SiO$_{2}$(101) (α-cristobalite, 4.9 single silanols/nm²), band of the bend of OH bonded to Hf and Zn (mixed with the torsion of OH bonded to Hf; one mode per cell) at the reacting site after the step Hf-O-H* + ZnEt2 → Hf-O-ZnEt* + C2H6 (earlier: HfCl4 binds at O-H and loses Cl as HCl, then H2O replaces the grafted group's Cl with OH, releasing HCl (three times)), 1.6 nm² cell
functional: r2SCAN+rVV10
remark: the product may have lower forms; less sure, as it couples to atoms that were held
relative contribution of the named vibration to the band: 62 %